Within r²SCAN+rVV10, the (C_S)_2 complex on adjacent sites across the thickness of a free-standing 2H-WS2 single layer (remark: not checked against measurements) is found to have a formation energy when neutral (from graphite and α-S) of 7.11 eV.